First-principles data

## Pt2S2SeTe (P3m1)
LDA results
remark: doubtful: it includes the strain energy of another functional's geometry
ΔEf: -0.41 eV per atom

## MnP-type NiSi(001) slab, film thickness 11.0 Å
PBE results
DOS within ~0.2 eV of EF: 0.378 states/eV per atom

## SnGeO4 (Cmmm), (010) surface, 6.6 Å film
PBEsol results
E_vac − E_CBM: 6.52 eV

## H4K2Pd (I4/mmm), neutral vacancy on the hydrogen sublattice (VH) (2-fold site), calculated in a cell of 35 atoms
PBEsol results
DOS within ~0.4 eV of EF: 0.190 states/eV per atom

## AuRb(110) slab (Pm-3m), film thickness 17.8 Å
TPSS results
E_vac − E_CBM: 2.64 eV

## InN4Y3 (Pmmm)
PBEsol results
remark: doubtful
static relative permittivity: 59.1

## STaTe(001) slab (F-43m), film thickness 16.0 Å
LDA results
work function Φ: 4.84 eV

## Ba3SrCo4O12 (Pm)
PBEsol results
unit-cell parameter a: 4.731 Å
b-axis length: 5.550 Å
lattice constant c: 9.564 Å
angle between the a and c axes of the conventional cell: 91.36 °

## Ag2CuSn (Pmn21), (100) surface, 6.9 Å film
vdW-DF results
remark: doubtful
DOS within ~0.2 eV of EF: 0.310 states/eV per atom

## Mn2PtNi (Cmmm)
PBEsol results
DOS within ~0.4 eV of EF: 0.699 states/eV per atom
spin polarization ratio near the Fermi energy: -19.50 %
maximum spin magnetic moment on a single atom: 3.592 Bohr magnetons

## TiSiC2 (P3m1), neutral C vacancy (site 1 of 8), 48-atom cell, from the pure elements
PBE results
defect formation energy: 1.03 eV

## cubic F3MnRb
PBE results
remark: not the ground state
net magnetic moment μ: 1.00 μB/atom

## Se8TaZr3 (P2/m), two-dimensional (2D) nanosheet, 1L
optB86b-vdW results
work function Φ: 5.19 eV

## CGeSeZn (I2_12_12_1), gallium-for-germanium substitution (GaGe), doped with 12.5% gallium, biaxially strained by +3% in the ordered crystal's own (100) plane
PBEsol results
remark: doubtful
avg. dopant–NN distance (2 neighbors): 1.992 Å

## Ga4S2SeTe, two-dimensional (2D) nanosheet
HSE06 results
calculated energy band gap: 2.75 eV

## LiNaNb2O6 (R3), neutral vacancy on the sodium sublattice (VNa), calculated in a cell of 40 atoms
PBEsol results
cell spin magnetic moment: 0.966 Bohr magnetons
maximum spin magnetic moment on a single atom: 0.067 Bohr magnetons